Sr2Ga2Al (C2/m), (010) surface, 4.6 Å film | PBEsol (remark: doubtful) | DOS near EF (about ±0.2 eV): 0.601 states/eV per atom
Li4MoO5 (P-1, No. 2), Br at the O position (site 2 of 5), 1 of 20 replaced | PBEsol | substitution energy E_sub: 3.6 eV
sodium hexachlorozirconate (R-3, No. 148), 2D sheet, 4 monolayers | r2SCAN+D3(BJ) | theoretical band-gap energy: 4.1 eV
BaPd2Al (R-3m, No. 166), Ga at the Al position, 1 of 8 replaced | r2SCAN | DOS near EF (about ±0.4 eV): 0.434 states/eV per atom
Fe4Pt2Pd5Ni5 (Cm, No. 8) | PBEsol | formation energy per atom: -0.1 eV/atom
NbCoTe2 (P3m1, No. 156), neutral Co vacancy, vs. pure elements, 36 atoms/cell | r2SCAN (remark: doubtful: it includes the strain energy of another functional's geometry) | formation energy E_f: 1.0 eV
Hf2RuGe2 (P4/mbm, No. 127), neutral Hf on the Ru site, vs. pure elements, 30 atoms/cell | mBEEF (remark: doubtful: it includes the strain energy of another functional's geometry) | formation energy E_f: 1.8 eV
Li2SOH2 (Pmn2_1, No. 31) | RPA@r2SCAN | formation energy per atom: -1.3 eV/atom
MnAu4Ag(101) slab (P4/mmm, No. 123), 12.5 Å slab | r2SCAN+rVV10 (remark: not the ground state) | DOS near EF (about ±0.2 eV): 0.312 states/eV per atom | largest atomic spin magnetic moment: 4.378 μ_B
MoVSe4 (Pm), sheet, 2 layers | r2SCAN+D3(BJ) | cleaving energy: 0.5 J m-2
A15 V3Al, Nb at the Al position, 1 of 8 replaced | r2SCAN+D3(BJ)-ATM | substitution energy E_sub: 0.6 eV
Ba3NiO4 (R-3c, No. 167), P at the O position (next to 6 Ba), 1 of 16 replaced | HSE06 | theoretical widest DOS gap near the Fermi level EF: 1.232 eV | theoretical E_gap (HOMO-LUMO): 0.818 eV | net spin magnetisation per cell: 7 μ_B | largest atomic spin magnetic moment: 1.566 μ_B
wurtzite boron phosphide (P6_3mc, No. 186), Pd at the B position, 1 of 36 replaced | r2SCAN+rVV10 (remark: doubtful) | substitution energy E_sub: 3.7 eV
Ba6In2O (P2_1/c, No. 14), neutral Ba vacancy (site 2 of 3), vs. pure elements, 36 atoms/cell | LDA (remark: doubtful: it includes the strain energy of another functional's geometry) | formation energy E_f: 1.6 eV
Y6ScInN8 (P2/m), C substituting for N (site 4 of 4), 6.25% C | PBEsol (remark: doubtful: the moment doesn't fit the electron count, so bands are partly filled on this k-mesh) | theoretical E_gap (HOMO-LUMO): 0.000 eV
Hf5ZrFe8In2 (C2/m, No. 12) | PET-OMat-S (machine-learned potential) | K0: 159 GPa